DFT results

formula; symmetry; functional; result
rhombohedral Sc4Rh2PtGa; R-3m; r²SCAN; "elastic constant (C11) 199 GPa; elastic constant (C12) 101 GPa; elastic constant (C13) 94.5 GPa; elastic constant (C33) 201 GPa; elastic constant (C44) 47.3 GPa; elastic constant (C14) -8.1 GPa"
triclinic C8H9NO4S; P-1; r²SCAN+rVV10; "elastic constant (C11) 23.6 GPa; elastic constant (C12) 6.0 GPa; elastic constant (C13) 12.8 GPa; elastic constant (C22) 22.5 GPa; elastic constant (C23) 7.6 GPa; elastic constant (C33) 15.8 GPa"
cubic V4SiTe4S4; F-43m; r²SCAN; "elastic constant (C11) 71.4 GPa; elastic constant (C12) 26.6 GPa; elastic constant (C44) 38.0 GPa"
orthorhombic Ba2Sc2O5; Ima2; r²SCAN; "elastic constant (C44) 47.9 GPa; elastic constant (C55) 56.9 GPa; elastic constant (C66) 56.3 GPa"
monoclinic NH4VBP2O8(OH); P2_1/c; r²SCAN+U; "elastic constant (C44) 27.5 GPa; elastic constant (C55) 38.3 GPa; elastic constant (C66) 50.0 GPa; elastic constant (C15) 25.1 GPa; elastic constant (C25) 18.4 GPa; elastic constant (C35) 25.2 GPa"
orthorhombic Ti5Ir6Cu; Immm; r²SCAN; "elastic constant (C11) 331 GPa; elastic constant (C12) 188 GPa; elastic constant (C13) 189 GPa; elastic constant (C22) 350 GPa; elastic constant (C23) 187 GPa; elastic constant (C33) 358 GPa"
trigonal Sr3Al2SbO9; P-3m1; r²SCAN; "elastic constant (C11) 321 GPa; elastic constant (C12) 105 GPa; elastic constant (C13) 90.6 GPa; elastic constant (C33) 341 GPa; elastic constant (C44) 101 GPa; elastic constant (C14) 18.0 GPa"
TmAu; Cmcm; r²SCAN; "elastic constant (C44) 32.7 GPa; elastic constant (C55) 51.3 GPa; elastic constant (C66) 0.8 GPa"